Simulation summary

Within rev-vdW-DF2, SiF3I adsorbed on the Si-terminated CoSi2(111) surface is found to have a F-Si bond length of the adsorbed species of 1.58 Å and a Si-I bond length of the adsorbed species of 2.40 Å.
Within r2SCAN, an O atom (bonded to 1 In and 2 Ga; to 2 In and 1 Ga without the defect; 3.58 Å from the defect) at an O vacancy holding one H (charge -1; as H on metal; the missing O was bonded to 1 In and 2 Ga; nearest metals In at 1.5 Å, Ga at 1.7 Å, Ga at 2.7 Å, Ga at 3.5 Å and In at 3.7 Å) in a-InGaO (In:Ga = 1:1) (remark: not checked against measurements; a learned potential made the glass; metals trap two of the electrons, and in HSE06 such forms are almost never as stable as charge +1; without the cell's charged background, about 0.2 eV higher per unit of positive charge; with the core hole its sign may differ) is found to have an initial-state ΔBE(O 1s) vs. the O mean in the defect-free film of -0.12 eV and an initial-state ΔBE(O 1s) vs. the same atom without the defect of 0.44 eV.
The etch step (*O)SiF3 + HCl(g) → *OH + SiClF3(g) (HCl breaking the last Si-O back bond; once the site has reacted with 1 HF) on α-quartz SiO2(0001) with 9.7 geminal silanols per nm² (1.44 nm² cell) was studied in transition-state theory on HSE06-D3(BJ)//r2SCAN+rVV10 (remark: r2SCAN+rVV10 missed its lab check on barriers), where its log10 of the rate per vacant site in s⁻¹ for barrier crossing from the gas phase, 1 Torr and 25 °C equals -22.7, its log10 of the rate per vacant site in s⁻¹ for barrier crossing from the gas phase, 1 Torr and 250 °C equals -12.1, its log10 of the rate per vacant site in s⁻¹ for barrier crossing from the gas phase, 1 Torr and 600 °C equals -6.4, its log10(k/s⁻¹) from the adsorbed state at 25 °C equals -16.9, its log10(k/s⁻¹) from the adsorbed state at 250 °C equals -4.5 and its log10(k/s⁻¹) from the adsorbed state at 600 °C equals 2.1.
An Y atom occupying an Al lattice site in wurtzite aluminium nitride [P63mc] (uncharged defects, concentration 1×10^20 cm^-3) was studied in HSE06 (partly with r2SCAN force constants) + T-matrix and Boltzmann transport (remark: the same calculation in r2SCAN missed its lab check), where its 300 K lattice thermal conductivity k⊥c equals 133 W/m-K and its lattice thermal conductivity along the c axis at 300 K equals 132 W/m-K.
Within CCSD(T)//ωB97X-D3(BJ), the gas-phase ion-pair formation e⁻ + SiI(OMe) → Si(OMe)⁺ + I⁻ + e⁻ (remark: not checked against measurements) is found to have a thermochemical threshold Eth(0 K) of 6.35 eV.
La-doped wurtzite Al0.67Sc0.33N with La on 16.7% of cation sites ((0001) film, -3% epitaxial strain, one Al24Sc16La8N48 SQS supercell) was studied in r2SCAN+rVV10 (remark: not checked against measurements), where its √(C33^D/ρ) equals 7.62 km s⁻¹.
a Ga DB backed by three N atoms near the interface of Si3N4 with the polar faces of GaN (0.6 Å into the GaN from interface 1, the Ga face, (0001), of GaN against Si3N4, total charge 0, reaction: Ga• + H2 → Ga-H + H) was studied in HSE06 (remark: one path at one site in one model; a route with other bond changes is lower; the released atom ends up bonded, not free; an end point may not be fully relaxed; more than one step, with one saddle converged; not checked against measurements), where its transition-state energy, ETS, with the bare neutral dangling bond and H2 in the gas phase as the energy zero equals 1.49 eV.
an isolated pair of neutral Na and Mo atoms (lowest electronic state found, relative to the separate atoms) was studied in scalar-relativistic Hartree-Fock (remark: not checked against measurements), where its interaction energy at a separation of 1.8 Å equals 5.367 eV, its interaction energy at a separation of 2 Å equals 2.986 eV, its interaction energy at a separation of 2.2 Å equals 1.673 eV, its interaction energy at a separation of 2.4 Å equals 0.906 eV and its interaction energy at a separation of 2.6 Å equals 0.452 eV.
Within LAK on r2SCAN geometries, a Ga atom (bonded to 4 O; 2.84 Å from the defect) at an O vacancy holding two H (charge +2; as one H on metal and a hydroxyl; the missing O was bonded to 4 Ga; nearest metals Ga at 1.8 Å, Ga at 2.1 Å, Ga at 2.2 Å, Ga at 2.4 Å and Ga at 3.3 Å) in Ga2O3 in the amorphous phase (remark: such values missed their lab check; a learned potential made the glass) is found to have a nuclear quadrupole coupling constant C_Q of ⁷¹Ga of -18.4 MHz.
An O atom (neighbours In at 2.09 Å (which has 4 O), In at 2.13 Å (4 O), Zn at 2.15 Å (4 O), Zn at 2.16 Å (4 O); 2.55 Å from the defect) at an O vacancy (charge +1; the missing O was bonded to 2 In and 1 Ga; nearest metals Ga at 1.7 Å, In at 2.0 Å, In at 2.3 Å, Ga at 3.3 Å and Zn at 3.8 Å) in amorphous InGaZnO4 with a low mass density of 4.75 g cm⁻³ was studied in HSE06 on r2SCAN geometries (remark: a learned potential made the glass; this form is never the stable one in HSE06), where its s-like net spin within the atom's PAW radius equals 0.006 electrons and its spin-up minus spin-down p occupancy of the atom's PAW sphere equals 0.060 electrons.
the reaction H2O* + Cl* → HCl* + OH* on Al-terminated γ-TiAl(110) was studied in harmonic transition-state theory on r2SCAN+rVV10//rev-vdW-DF2 (remark: the same calculation in rev-vdW-DF2 missed its lab check on barriers; the slab's lower magnetic state isn't used), where its log10 of the backward rate constant in site⁻¹ s⁻¹ at 300 °C and unit coverages equals 10.0.
Within rev-vdW-DF2, the reaction RhCp(CO)2* + O* → Rh(CO)2* + cyclo[CH(O)CHCHCHCH]* on Rh(111) (remark: this method missed its lab check; only an estimate, as no saddle converged) is found to have an ETS − EIS, with the reactants adsorbed separately as the initial state of 1.92 eV.